compound	space group	system	theory	remark	result
clean Si(111)-2×2 with adatoms	-	band of the Si-Cl stretch of Cl bonded to Si (2 modes per cell) at the reacting site after the step SiH2Cl2(g) → SiH2Cl* + Cl* (at an adatom and the nearest rest atom (bare Si and bare Si)), 1.5 nm² cell	rev-vdW-DF2	the product may have lower forms	harmonic wavenumber (intensity-weighted mean) 510 cm-1
clean Co(0001)	-	band of the C-C stretch of CH3 bonded to C (mixed with the rock of CH3 bonded to C; skeletal bend at S bonded to C and three Co; one mode per cell) at the reacting site after the step EtSH → SEt* + H* (EtSH dissociates at a bond to H), 0.8 nm² cell	r2SCAN+rVV10	such values missed their lab check in r2SCAN+rVV10; the product may have lower forms	harmonic wavenumber 1057 cm-1; harmonic wavenumber with D in place of H 899 cm-1
α-cristobalite SiO2(101) slab bearing 4.9 NH2 per square nanometer of surface	-	band of the rock of CH3 bonded to C (the 2nd highest in wavenumber of 4 such; 3 modes per cell) at the reacting site after the step N-H* + Hf(NEtMe)4 → N-Hf(NEtMe)3* + HNEtMe, 1.6 nm² cell	GGA-PBEsol	such values missed their lab check in r2SCAN+rVV10; one of several forms of this termination; the product may have lower forms	harmonic wavenumber (intensity-weighted mean) 1043 cm-1
H/Ge(110) (H-capped everywhere but the reacting site)	-	band of the Si-Si stretch of SiH3 bonded to Si (mixed with the Ge-Si stretch of SiH2 bonded to Ge and Si; one mode per cell) at the reacting site after the step Si2H6(g) → Si2H5* + H* (at two bonded surface atoms (bare Ge and bare Ge)), 1.4 nm² cell	GGA-PBEsol	the product may have lower forms	harmonic wavenumber 434 cm-1
β-Si3N4(0001) with 6.0 NH2 and 6.0 NH per nm²	-	band of the wag of NH2 bonded to two Si (one mode per cell) at the reacting site before the step N-MoCl4* + NH3 → N-MoCl3(NH2)* + HCl (earlier: MoCl5 binds at N-H and loses Cl as HCl; one surface proton had also moved), 1.5 nm² cell	rev-vdW-DF2	such values missed their lab check in r2SCAN+rVV10	harmonic wavenumber 1223 cm-1
monoclinic ZrO2	P21/c	interstitial N, charge +2, C1 symmetry, local vibrational mode: the highest of 2	HSE06 at r2SCAN's lattice	its lab check passed, but had no case like this	harmonic wavenumber 1174 cm-1
CuAu-I ordered InGaAs2	P-4m2	vacancy of As next to interstitial H, In and Ga in alternate (001) planes (the real alloy is mostly random), charge 0, Cs symmetry, local vibrational mode: the 3rd highest of 3, a bend or wag of H across its bond to Ga	r²SCAN	the structure may be metastable in r2SCAN	harmonic wavenumber 491 cm-1; harmonic wavenumber (64-site cell, one k-point) 519 cm-1; harmonic wavenumber (D in place of the defect's H) 355 cm-1
gallium(III) nitride	-	boron substitutional on gallium (B_{Ga}), charge 0, C3v symmetry, local vibrational mode: the highest of 4, 2-fold degenerate	r²SCAN	may lie within the host's longitudinal optical band	harmonic wavenumber 761 cm-1; harmonic wavenumber (¹⁰B in place of ¹¹B at the defect's B) 776 cm-1